First-principles data

YGa12 (space group Fm-3m); HSE06 (remark: doubtful: it includes the strain energy of another functional's geometry); energy of formation 0.04 eV/atom